Calculated properties

According to DFT-PBEsol, SnSi₇C₄Ge₄ (P3m1, No. 156) (under an applied pressure of 10 GPa) (remark: doubtful: the cells may differ in a second way, such as a distortion that only some of them made, so their differences needn't come from the stated change) has a volume of 14 Å³ per atom.